Simulation summary

## NiPt9Ta2 (P4/mmm, No. 123), Va_Pt (q = 0) defect (site 3 of 4), 24-atom simulation cell, with respect to the elemental phases
DFT (PBEsol) results
formation energy: 2.09 eV

## Br2CdFK (P2_1/m, No. 11)
HSE06 hybrid DFT results
average distance between Br and its 2 nearest neighbours: 2.809 angstrom

## Hf4Se, thin (100)-oriented layer, ca. 8 Å thick, outermost hafnium exchanged for titanium
DFT-LDA results
DOS near E_F (about ±0.2 eV): 1.252 states/eV per atom
spin polarisation of the electronic states near the Fermi level: -13.13 %
largest local spin magnetic moment μ_spin: 0.576 μ_B

## SbSc2Te (R3m, No. 160), Sc_Te (q = 0) defect, 28-atom simulation cell, with respect to the elemental phases
SevenNet-0 (machine-learned potential) results
formation energy: 3.83 eV

## CaNb2O6Sr (100) surface (I-42m, No. 121), 11.2 Å thick layer
HSE06 hybrid DFT results
remark: doubtful: it includes the strain energy of another functional's geometry
surface energy γ: 1.27 J/m2

## Mg4NiO5 (C2/m, No. 12)
vdW-DF2 results
total magnetic moment per atom: 0.20 μB/atom

## Al8Cu4Zr (Immm, No. 71), Va_Al (q = 0) defect (14-fold site), supercell of 26 atoms
BEEF-vdW results
DOS near E_F (about ±0.4 eV): 0.303 states/eV per atom

## Au3In2Sb (Cmcm, No. 63)
r2SCAN meta-GGA results
volume per atom: 22.8 Å³/atom

## Ge3O18Pb2Si5 (Pm, No. 6)
DFT (PBEsol) results
volume per atom: 12.6 Å³/atom

## MgCdTe2 (Pmn21)
DFT-LDA results
calculated largest energy gap near the Fermi level: 1.237 eV
calculated HOMO-LUMO gap: 1.237 eV

## rutile O2Ru (100) surface, 8.9 Å thick layer
r2SCAN meta-GGA results
mean nearest-neighbor separation: 1.915 angstrom
film thickness (nucleus to nucleus): 8.654 angstrom
closest atom–atom distance: 1.891 angstrom

## ordered Mg0.125Zn0.875O (C2, No. 5), Va_Zn (q = 0) defect (site 3 of 4), 32-atom simulation cell, with respect to the elemental phases
HSE06 hybrid DFT results
remark: doubtful: it includes the strain energy of another functional's geometry
formation energy: 7.15 eV

## Ge3SiTiW (100) surface (C2, No. 5), 4.2 Å thick layer
PBEsol+DMFT results
maximum dynamically screened moment of a d shell in the paramagnetic state: 0.114 μ_B
max. d-shell μ_inst: 1.604 μ_B
effective mass enhancement: 1.046

## C3Ge6Si5 (Cm, No. 8)
rev-vdW-DF2 results
DOS near E_F (about ±0.4 eV): 0.062 states/eV per atom

## Y6NiSb2 (P-62m)
DFT (PBEsol) results
unit-cell edge length a: 8.203 angstrom
c-axis length: 3.988 angstrom

## LaRh9Sc2 (100) surface (C2/m, No. 12), 8.4 Å thick layer
WC results
electron work function: 4.21 eV

## BaPtZn3 (I4mm)
HSE06 hybrid DFT results
DOS near E_F (about ±0.4 eV): 0.429 states/eV per atom

## HfMnO4 (P2/c), (010) surface, 5.1 Å film
PBEsol+DMFT results
remark: not the ground state
maximum dynamically screened moment of a d shell in the paramagnetic state: 2.892 μ_B
max. d-shell μ_inst: 3.100 μ_B

## ClO3SeSm (010) surface (Pnma, No. 62), 3.6 Å thick layer
HISS results
calculated band-gap energy: 4.49 eV

## AuBaSbSe3 (010) surface (P2_1/m, No. 11), 6.1 Å thick layer
PET-MAD-S 1.6 (machine-learned potential) results
surface energy γ: 0.42 J/m2

## CdHgTe4Zn2 (010) surface (Cm, No. 8), 11.1 Å thick layer
HSE06 hybrid DFT results
surface energy γ: 0.17 J/m2

## HfMoN4Ti2 (P-3m1, No. 164)
r2SCAN meta-GGA results
unit-cell edge length a: 2.979 angstrom
c-axis length: 10.84 angstrom

## Mo3W4 (001) surface (C2/m, No. 12), 5.2 Å thick layer
r2SCAN meta-GGA results
surface energy γ: 4.04 J/m2

## YAgSe2 (P-3m1), (11-20) surface, 12.1 Å film
HISS results
calculated band-gap energy: 2.72 eV